First-principles data

Hf4SnSe6Te4 (P3m1) | DFT (LDA) | density of electronic states g(E) within roughly 0.4 eV on either side of the Fermi level 0.236 states/eV per atom
Zr8Co2N (C2/m), -1.2% uniaxial strain along [010] | DFT-PBEsol (remark: doubtful: the average over energy may be far from the value at the Fermi level itself, and can even change the other way) | density of electronic states g(E) within roughly 0.4 eV on either side of the Fermi level 0.925 states/eV per atom
La2SbSe (Fd-3m) | r2SCAN+rVV10 | density of electronic states g(E) within roughly 0.4 eV on either side of the Fermi level 0.441 states/eV per atom
In7AlSb8 (Pmm2) | DFT-PBEsol (remark: doubtful) | density of electronic states g(E) within roughly 0.4 eV on either side of the Fermi level 0.449 states/eV per atom
Sn2Cu4Sr (I4/mcm), +2.4% biaxial strain in the (001) plane | DFT-PBEsol | density of electronic states g(E) within roughly 0.4 eV on either side of the Fermi level 0.310 states/eV per atom | mean in-plane normal stress in the tension-positive convention 3.385 GPa
Al7Cu6Pd (P2/m) | r2SCAN+rVV10 | density of electronic states g(E) within roughly 0.4 eV on either side of the Fermi level 0.203 states/eV per atom
YB12 (Fm-3m) | DFT-r2SCAN | density of electronic states g(E) within roughly 0.4 eV on either side of the Fermi level 0.073 states/eV per atom | modulus of rigidity (Hill average) 215.3 GPa | E_VRH 488.8 GPa | c11 446.4 GPa | c12 111.7 GPa | c44 254.9 GPa
Cr3CP (Cmcm), no spin | rev-vdW-DF2 | density of electronic states g(E) within roughly 0.4 eV on either side of the Fermi level 1.036 states/eV per atom
Mo3TiSe6Te2 (Imm2), at 2 GPa | vdW-DF-cx | density of electronic states g(E) within roughly 0.4 eV on either side of the Fermi level 0.423 states/eV per atom
Ru7V6 (R-3m), +1.5% uniaxial strain along [0001] | MS-PBEl | density of electronic states g(E) within roughly 0.4 eV on either side of the Fermi level 1.032 states/eV per atom
BiPtS (P2_13) | DFT-HSE06 | density of electronic states g(E) within roughly 0.4 eV on either side of the Fermi level 0.358 states/eV per atom | modulus of rigidity (Hill average) 37.52 GPa | E_VRH 100.9 GPa | c11 168.8 GPa | c12 77.29 GPa | c44 32.86 GPa
Co2Fe (Cmmm) | DFT-PBEsol (remark: not the ground state) | density of electronic states g(E) within roughly 0.4 eV on either side of the Fermi level 1.660 states/eV per atom | degree of spin polarisation around EF 2.16 % | maximum atom-resolved spin moment 1.939 μB | spin-orbit-induced magnetic anisotropy energy (positive for an easy axis) -0.026 meV per atom | E_MCA/V (easy axis positive) -0.407 MJ/m³ | local orbital moment on the most magnetic species 0.058 μB